Calculated properties

When a rearranged model of amorphous Al2O3 with OH termination in which chlorine replaces 3.6 OH groups per square nanometer (surface unit cell of 1.11 nm²) is calculated with r2SCAN+rVV10 (remark: a rebuilt layer, which a real surface needn't reach; from a provisional projection; one patch of a glass that a learned potential made), the ICOHP_avg,before of retained Al–O back bonds for surface Al that ends up bonded to 1 added Cl is -5.55 eV and the mean ICOHP of the intact Al–O back bonds after modification, for surface Al bonded to 1 added Cl is -5.04 eV.
When a rearranged model of amorphous InGaZnO4 with OH termination in which fluorine replaces 1.7 OH groups per square nanometer (surface unit cell of 1.16 nm²) is calculated with r2SCAN+rVV10 (remark: from a provisional projection; one patch of a glass that a learned potential made), the ICOHP_avg,before of retained In–O back bonds for surface In that ends up bonded to 1 added F is -3.20 eV and the mean ICOHP of the intact In–O back bonds after modification, for surface In bonded to 1 added F is -3.15 eV.
We ran r2SCAN+rVV10 on OH-covered m-HfO2(-111) with 2.3 nm⁻² on-top and 2.3 nm⁻² bridge-bonded OH, after one-for-one Cl-for-OH exchange of 1.5 OH nm⁻² (surface unit cell of 1.31 nm²) (remark: from a provisional projection) and found that its ICOHP_avg,before of retained Hf–O back bonds for surface Hf that ends up bonded to 1 added Cl is -4.13 eV and its mean ICOHP of the intact Hf–O back bonds after modification, for surface Hf bonded to 1 added Cl is -4.36 eV.
When initially clean anatase TiO2(101) after adsorption of 5.2 HF/nm² (surface unit cell of 1.16 nm²) is calculated with r2SCAN+rVV10 (remark: from a provisional projection), the ICOHP_avg,before of retained Ti–O back bonds for surface Ti that ends up bonded to 1 added F is -4.78 eV and the mean ICOHP of the intact Ti–O back bonds after modification, for surface Ti bonded to 1 added F is -3.94 eV.
We ran r2SCAN+rVV10 on α-cristobalite SiO2(101) precovered with 4.9 F/nm², with a further 3.7 HF/nm² adsorbed (surface unit cell of 1.63 nm²) (remark: a rebuilt layer, which a real surface needn't reach; from a provisional projection) and found that its avg. ICOHP(Si–O) before modification (intact back bonds, lifted surface Si bound to 1 added F) is -9.05 eV and its avg. intact Si-O back-bond ICOHP (after modification, lifted surface Si bonded to 1 added F) is -9.12 eV.